- Li₅Nb₅O₁₈W [P1], gap: HSE06, wavelength: 546, thickness: 500: r2SCAN with independent particles and HSE06's gap, at 546 nm refractive index at 546 nm (for photon energies below the direct gap) 2.11, optical birefringence at λ = 546 nm (provided ħω is below the direct bandgap) 0.274